1. TiNbRu2 (No. 123): DFT (PBEsol) DOS within ~0.4 eV of EF 0.818 states/eV per atom
2. rutile vanadium dioxide: AM05 DOS within ~0.4 eV of EF 0.544 states/eV per atom, degree of spin polarisation around EF 68.97 %, maximum local spin moment 0.977 μ_B
3. TaMoS4 (No. 187), bromine-on-sulfur substitution (next to 3 Ta), sublattice concentration 1/16: DFT-LDA DOS within ~0.4 eV of EF 0.247 states/eV per atom
4. Sn2Si4CGe5 (No. 1): WC DOS within ~0.4 eV of EF 0.128 states/eV per atom
5. ZrTa2C3 (No. 164), neutral tantalum antisite on the zirconium site, supercell of 24 atoms: PW91 DOS within ~0.4 eV of EF 0.311 states/eV per atom
6. PtPdSi2 (No. 26), zinc-on-platinum substitution, x_Zn = 12.5%: DFT (PBEsol) DOS within ~0.4 eV of EF 0.278 states/eV per atom
7. Li5TlIn (No. 160): DFT (r2SCAN) DOS within ~0.4 eV of EF 0.304 states/eV per atom
8. ZrCr2N3 (No. 69), neutral nitrogen vacancy defect (next to 5 Cr and 1 Zr), supercell of 24 atoms: DFT (PBEsol) DOS within ~0.4 eV of EF 0.419 states/eV per atom, degree of spin polarisation around EF -6.24 %, cell spin magnetic moment 0.705 μ_B, maximum local spin moment 2.196 μ_B
9. Ti2SiGe (No. 6), neutral silicon vacancy defect (site 4 of 4), supercell of 32 atoms: DFT (r2SCAN) DOS within ~0.4 eV of EF 0.587 states/eV per atom
10. Ti3Ta3Ru4Cu2 (P-3m1), Sc substituting for Ti (14-fold site), 16.7% Sc: r2SCAN+D3(BJ) DOS within ~0.4 eV of EF 0.482 states/eV per atom
11. LaY3Se4 (No. 221), strontium-on-lanthanum substitution, sublattice concentration 1/4: DFT-LDA DOS within ~0.4 eV of EF 0.501 states/eV per atom
12. NbSiC2 (No. 186): DFT (r2SCAN) DOS within ~0.4 eV of EF 0.384 states/eV per atom